HSE06 run on 4H-SiC, Si_i, 4H polytype, charge -1, spin 1/2, about C1 symmetry, nucleus: Si with 2 C at 1.84 to 1.87 Å and 4 Si at 2.04 to 2.55 Å, part of the defect, 2.04 Å from the atom with the most spin (remark: this charge is never the stable one; rough, as it's sensitive to the k-mesh; the isotropic part lacks core polarization) finished: isotropic hyperfine interaction with the ²⁹Si nucleus = 2.31 MHz, anisotropic part b of the silicon-29 hyperfine interaction (where A∥ = a + 2b) = -4.43 MHz
HSE06 run on α-quartz SiO2 [P3221, trigonal], H_i-Va_Si, charge 0, spin 1/2, about C1 symmetry, nucleus: Si with 4 O at 1.60 to 1.62 Å, 3.6 Å from the atom with the most spin (remark: the isotropic part lacks core polarization) finished: isotropic hyperfine interaction with the ²⁹Si nucleus = -0.14 MHz, anisotropic part b of the silicon-29 hyperfine interaction (where A∥ = a + 2b) = -0.30 MHz
DD-PBE0 on HSE06 geometries run on c-Si, O_i-F_i, charge 0, spin 1/2, about Cs symmetry, nucleus: Si with 4 Si at 2.35 to 2.37 Å, 3.16 Å from the atom with the most spin, mean of 2 alike (remark: this charge is never the stable one; the isotropic part lacks core polarization) finished: isotropic hyperfine interaction with the ²⁹Si nucleus = -35.8 MHz, anisotropic part b of the silicon-29 hyperfine interaction (where A∥ = a + 2b) = 1.12 MHz
DD-PBE0 on HSE06 geometries run on beta-Si3N4 [P63/m, hexagonal], P_Si-O_N, charge +1, spin 1/2, on the N site with 3 Si at a mean 1.73 Å, about Cs symmetry, nucleus: Si with 4 N at 1.72 to 1.78 Å, 3.07 Å from the atom with the most spin, mean of 2 alike (remark: this charge is never the stable one; the isotropic part lacks core polarization) finished: isotropic hyperfine interaction with the ²⁹Si nucleus = -6.06 MHz, anisotropic part b of the silicon-29 hyperfine interaction (where A∥ = a + 2b) = -1.11 MHz